With ωB97X-D3(BJ), we obtain for gaseous Ti(CH2SiMe3)Cl3⁺ (doublet, cation of: trichloro(trimethylsilylmethyl)titanium) (remark: the ion is at best metastable) a largest chlorine–titanium–chlorine bond angle of 114 °.